At the r²SCAN level, the (100) surface plane of orthorhombic NiVSi (Pnma) (d_slab = 11.8 Å) (remark: doubtful: the cells may be in different spin or electronic states, so their differences needn't come from the stated change) shows a DOS within ~0.2 eV of EF of 0.962 states/eV per atom.
At the r2SCAN+rVV10 level, the (100) surface of ZrRhPdAl (I-4m2) (8.3 Å film) shows a DOS within ~0.2 eV of EF of 0.590 states/eV per atom.
At the GGA-PBEsol level, the (001) surface plane of monoclinic Cu₂PdPt₈ (C2/m) (d_slab = 11.8 Å) shows a DOS within ~0.2 eV of EF of 1.314 states/eV per atom.
At the HSE06 level, the (10-10) surface plane of trigonal Mo₃V₂Nb₄ (P-3m1) (d_slab = 7.8 Å) shows a DOS within ~0.2 eV of EF of 0.768 states/eV per atom.